First-principles data

formula & space group & case & functional & result \\
\hline
rhombohedral titanium niobium molybdenum carbide (Ti$_{2}$NbMoC$_{4}$) & No. 166 & - & PET-OMAD-S (machine-learned potential) & elastic constant C44 180.3 GPa; Poisson's ratio (Hill average) 0.254; longitudinal speed of sound in a polycrystal 8.402 km/s; transverse speed of sound in a polycrystal 4.826 km/s; elastic Debye temperature 735.5 K \\
CdInPSe & - & film, in (11$\bar{2}$0) orientation,, about 8 Å thick (on the ordered crystal's own axes), with Sb for the outermost P & DFT (PBEsol) & mean distance to the nearest neighbour 2.572 Å; height between the outermost atoms 7.513 Å; distance from a replaced site to the nearest atom of the rest of the film 2.732 Å \\
tetragonal strontium bismuth sulfide (Sr$_{3}$BiS$_{4}$) & No. 139 & neutral H at an interstitial site ($\mathrm{H_{i}}$), 32-atom cell & hybrid DFT (HSE06) & density of states within about 0.4 eV of the Fermi level 0.116 states/eV per atom \\
cubic CoCuAl intermetallic & No. 216 & - & DFT (PBEsol) & density of states within about 0.4 eV of the Fermi level 1.095 states/eV per atom \\
hexagonal Ti$_{2}$Cu$_{3}$Al intermetallic & No. 194 & (10$\bar{1}$0) surface plane, 8.5 Å film & EAM (force field) & surface energy 1.55 J/m² \\
rhombohedral strontium lutetium oxide (Sr$_{3}$Lu$_{4}$O$_{9}$) & No. 146 & substitutional Zr impurity at the Lu site (ZrLu) (site 3 of 4), 1 in 8 & DFT (r2SCAN) & substitution energy 1.10 eV \\
orthorhombic CaNi$_{5}$Al$_{7}$ intermetallic & No. 44 & neutral vacancy on the Al sublattice (VAl) (next to 8 Al, 1 Ca and 5 Ni), 26-atom cell, from the pure elements & DFT (r2SCAN) & defect formation energy 2.33 eV \\
rubidium hafnium chloride (Rb$_{2}$HfCl$_{6}$) & - & film, in (10$\bar{1}$1) orientation,, about 12 Å thick ({111} on the underlying cubic axes), with Cs for the outermost Rb & DFT (r2SCAN) & calculated smallest direct gap 4.710 eV \\
ruthenium indium oxide (RuInO$_{4}$) & - & film, in (001) orientation,, about 8 Å thick (on the ordered crystal's own axes), with S for the outermost O & hybrid DFT (HSE06) & density of states within about 0.2 eV of the Fermi level 0.161 states/eV per atom; spin polarisation near the Fermi level 0.52 %; largest spin moment on one atom 0.560 μB \\
trigonal hafnium zirconium niobium sulfide (Hf$_{2}$ZrNb$_{2}$S$_{10}$) & No. 156 & neutral vacancy on the S sublattice (VS) (site 9 of 10), 45-atom cell, from the pure elements & rVV10 & defect formation energy 1.97 eV \\
tetragonal Ba$_{2}$GeBi$_{5}$ & No. 107 & - & HSE12s & density of states within about 0.4 eV of the Fermi level 0.439 states/eV per atom \\
BaLaNO & Pca21 & neutral N interstitial, 32-atom cell & hybrid DFT (HSE06) & largest shift of a host atom 0.220 Å \\
trigonal InAl$_{5}$P$_{3}$Sb$_{3}$ & No. 156 & neutral vacancy on the Sb sublattice (VSb) (site 1 of 3), 48-atom cell & DFT (r2SCAN) & largest spin moment on one atom 0.085 μB \\
triclinic thallium bismuth chloride (TlBi$_{2}$Cl$_{7}$) & No. 2 & neutral vacancy on the Cl sublattice (VCl) (site 5 of 7), 40-atom cell & DFT (r2SCAN) & net spin moment of the cell 1.004 μB; largest spin moment on one atom 0.399 μB \\
orthorhombic Co$_{4}$PdNi intermetallic & No. 38 & - & DFT (r2SCAN) & density of states within about 0.2 eV of the Fermi level 0.865 states/eV per atom; spin polarisation near the Fermi level -68.72 %; largest spin moment on one atom 1.997 μB \\
tetragonal sodium strontium cobalt oxide (Na$_{2}$SrCoO$_{4}$) & No. 82 & (100) surface plane, 5.7 Å film & DFT (r2SCAN) & mean distance to the nearest neighbour 1.976 Å; distance between the film's outermost nuclei 4.615 Å; shortest distance between two atoms 1.698 Å \\